First-principles data

Q: What does r²SCAN ΔSCF on r²SCAN+rVV10 geometries give for a surface Zr atom (bonded to 7 O; 1.6 Å below the adsorbate-free surface's top heavy atom) beside reacted H2S (split into SH (on Zr) and H (on O)) on monoclinic ZrO2(-111) hydroxylated to 4.5 bridged OH groups/nm² (adsorption density 0.75 nm⁻²) (remark: its lab check passed, but had no case like this; its calibration, in a metal, may not carry over; other products may be lower; less sure for a transition metal in a compound)?
A: The Zr 3d5/2 binding energy (referenced to the vacuum level of the adsorbate-free surface, calibrated to one measured line) is 185.89 eV.